## (0001)-oriented beta-Si3N4 with surface concentrations of 6.0 NH2/nm2 and 6.0 NH/nm2, reaction N-H* + Ge(OEt)4 → N-Ge(OEt)3* + EtOH (first ligand exchange), simulation cell of area 1.50 nm²
HSE06-D3(BJ)//r2SCAN+rVV10 results
remark: not checked against measurements
E(pre-reaction complex) − E(surface) − E(gas-phase reactant): -0.89 eV
final-state energy with the by-product desorbed, referenced to the isolated reactants: -0.62 eV
reaction energy at the best site found, after byproduct desorption and relative to the separated reactants: -0.70 eV
relative energy of the adsorbed product state before desorption (separated reactants = 0): -0.91 eV
desorption energy E_des of the gaseous product: 0.30 eV

## gaseous YI2(OH), name: hydroxodiiodoyttrium
G0W0@ωB97X-D3(BJ)//ωB97X-D3(BJ) results
remark: not checked against measurements
ionization energy of occupied level 7, counted from the highest, degenerate levels grouped: 20.3 eV
ionization energy of occupied level 8, counted from the highest, degenerate levels grouped: 29.8 eV
ionization energy of occupied level 9, counted from the highest, degenerate levels grouped: 33.7 eV
ionization energy of occupied level 10, counted from the highest, degenerate levels grouped: 34.1 eV

## CH3C(O)CHCCCH adsorbed on the Rh(100) surface
rev-vdW-DF2 results
nearest surface Rh distance from adsorbate C: 2.06 Å
nearest surface Rh distance from adsorbate O: 2.02 Å
longest C–C bond in the adsorbed species: 1.51 Å
length of the C–O bond in the adsorbed state: 1.33 Å

## wurtzite GaN [P63mc], N-Sc pair (N_{i}–Sc_{Ga}), charge +1, Cs symmetry, local vibrational mode: the highest of 2, mainly a stretch of N-N
HSE06 at r2SCAN's lattice results
harmonic vibrational frequency: 1614 cm⁻¹

## Ge on Ti's site in amorphous Ti38B25N37, mean over sites
RPBE on r2SCAN geometries results
remark: not checked against measurements; a learned potential made the glass; some hops don't start from their lowest state; sites were chosen for an easy hop of the host's atom
vacancy binding energy, E_b, with a neighbouring Ti vacancy (positive if attractive): 0.24 eV

## SiF3I* scission to SiF3* + I* on Si-terminated ZrSi2 (021) (axis convention c < a < b)
harmonic transition-state theory on optB88-vdW//rev-vdW-DF2 results
remark: the same calculation in rev-vdW-DF2 missed its lab check on barriers; the saddle is mainly another motion than the bond's breaking
log10 of the rate constant of the forward reaction in s⁻¹ at 200 °C: 11.0
log10 of the rate constant of the forward reaction in s⁻¹ at 300 °C: 11.2
log10 of the rate constant of the forward reaction in s⁻¹ at 400 °C: 11.3
log10 of the reverse rate coefficient in s⁻¹ per surface site at 300 °C, for unit coverages of the reacting species: -3.6
log10 of the reactive sticking coefficient at 300 °C: -1.2

## (010) YF3 surface, reaction YI* + F* + HI(g) → YI2* + HF(g) at a top Y atom (originally bonded to 8 F), cell area 1.66 nm²
RPBE//r2SCAN+rVV10 results
remark: not checked against measurements
reaction energy of the ligand's uptake: 0.55 eV

## alpha-Al2O3 [R-3c], C on O's site next to Mg on Al's site, charge 0, spin 1/2, about C1 symmetry, nucleus: Al with 5 O at 1.87 to 1.98 Å and 1 C at 1.94 Å, 1.94 Å from the atom with the most spin
DD-PBE0 on HSE06 geometries results
remark: the isotropic part lacks core polarization
a_iso(²⁷Al): -39.6 MHz
²⁷Al anisotropic hyperfine constant b (A∥ = a + 2b): -0.52 MHz